DFT results

With CCSD(T)//ωB97X-D3(BJ), we obtain for the dissociative attachment of a free electron to IrF(CO)2 (gas phase, products Ir(CO)2⁻ and F) (remark: not checked against measurements) a thermochemical threshold energy at 0 K of 2.58 eV.
Calculations on an O atom (bonded to 1 In, 1 Ga and 2 Zn at 1.93 to 2.13 Å) in amorphous mixed oxide of indium, gallium and zinc in the atomic proportions 2:1:2 (sample 2, generated by quenching, no defect introduced) with r²SCAN with semicore states (remark: such values missed their lab check; a learned potential made the glass) yield a quadrupole coupling C_Q of ¹⁷O of 0.93 MHz.